| compound | symmetry | system | method | E<sub>form</sub> [eV] |
|---|---|---|---|---|
| RuAl2 | Fddd | neutral Li interstitial, 24-atom cell, Al-rich | PET-OMat-S (machine-learned potential) | 3.96 |